SevenNet-0 (machine-learned potential) gives P_C (site 3 of 3) in C6 Si1 Sn5 (P31m) (1 in 18) a ΔE_sub of -0.36 eV.

PBE predicts that a (010) slab of Co3 Cu1 Ni1 (Imm2) (7.1 Å film) has an electron work function of 4.67 eV.

r²SCAN predicts that a (001) slab of P1 Sn1 Sr1 (P4/nmm) (8.9 Å film) has a N(E) within ~0.2 eV of E_F of 0.480 states/eV per atom.

LDA predicts that the (0001) surface of hcp Ni (P63/mmc) (4.1 Å film) has a γ_surf of 2.37 J m-2. In experiments on Ni (Fm-3m), the mean surface energy is 2.28 J/m² (crystal-vapor).

HSE06@PBE gives neutral V_Se in Cd4 S1 Se3 (P4̄3m) (32-atom cell) a computed largest E_g near the Fermi energy of 1.482 eV and a computed gap between the highest occupied and lowest unoccupied levels of 1.482 eV.

r2SCAN+D3(BJ) predicts that Br_S in Hf2 S2 Se4 Zr1 (Cm) (1 in 6) has a unit-cell parameter a of 6.445 Å, a unit-cell edge length b of 11.16 Å, a c-axis length of 6.201 Å, an avg. dopant–NN distance (3 neighbors) of 2.818 Å and a ΔV_atom/V_atom of 0.537 %.

PBE+D3 gives a (110) slab of Ag3 Br2 I1 (I4/mmm) (11.6 Å film) a computed direct gap E_g,dir of 1.715 eV.

PBE predicts that a (110) slab of chalcopyrite BeSiN₂ (10.1 Å film) has an ionization potential (IP) of 6.11 eV.

PBE gives N_O in anatase TiO₂ (I4₁/amd) (1 in 20) a unit-cell parameter a of 3.813 Å, a c-axis length of 9.702 Å, an avg. dopant–NN distance (3 neighbors) of 2.006 Å and a ΔV_atom/V_atom of 0.416 %.

HSE06 predicts that a (112̄0) slab of B2 N1 P1 (R3m) (7.3 Å film) has an ionization potential (IP) of 5.51 eV.

PBEsol gives neutral V_Cu in Al1 Cu1 Ti2 (Pmmm) (32-atom cell) a mean radial displacement of the defect's first coordination shell (positive outward) of 0.026 Å and a maximum host-atom displacement of 0.125 Å.

PBE gives NbW2Mo2 (Fmmm) a computed band gap of 0.00 eV.

PBEsol gives Pb_Ga in A15 Nb₃Ga (Pm3̄n) (1 in 8) a unit-cell parameter a of 5.144 Å, an avg. dopant–NN distance (12 neighbors) of 2.960 Å and a ΔV_atom/V_atom of 1.483 %.

PBE predicts that the (10-11) surface of hcp Cu (P63/mmc) (5.9 Å film) has a γ_surf of 1.37 J m-2. Measurements on Cu (Fm-3m) find a mean surface energy of 1.67 J/m² (solid-vapour, used for boundary data at 1065 C).

EAM (force field) gives Co3 Pd4 (C2/m) a G_VRH of 54.86 GPa and a Hill Young's modulus E_H of 150.4 GPa.

HSE06@PBE predicts that a freestanding sheet of Br1 Cd1 I1 (P3m1) (4 layers) (remark: doubtful) has an electron affinity of 4.60 eV.